Computed values

When ordered Cs0.5Rb0.5BrF in Cmcm is calculated with LAK (remark: doubtful: it includes the strain energy of another functional's geometry), the energy of mixing from RbBrF and CsBrF in the I4/mmm structure is 9.855 meV/atom.